{"formula": "ordered Ta₀.₇₅Nb₀.₂₅P", "sg": "No. 25", "case": "neutral phosphorus monovacancy (V_P) (site 1 of 4), 32-atom supercell, referenced to the pure elements", "xc": "DFT-PBEsol", "ΔE_f [eV]": 4.53}
{"formula": "Ta5V5Si6", "sg": "Amm2", "case": "neutral Ta vacancy (next to 5 Si, 6 Ta and 4 V), 32-atom cell, from the pure elements", "xc": "hybrid DFT (HSE06)", "remark": "doubtful: it includes the strain energy of another functional's geometry", "ΔE_f [eV]": 3.11}
{"formula": "Zr₄NbN₅", "sg": "No. 166", "case": "neutral hydrogen in an interstitial position (Hᵢ), 30-atom supercell, referenced to the pure elements", "xc": "hybrid DFT (HSE06)", "remark": "doubtful: it includes the strain energy of another functional's geometry", "ΔE_f [eV]": 1.35}
{"formula": "BaHgSnS₄", "sg": "No. 40", "case": "neutral mercury monovacancy (V_Hg), 28-atom supercell, referenced to the pure elements", "xc": "DFT-PBEsol", "remark": "doubtful", "ΔE_f [eV]": 3.01}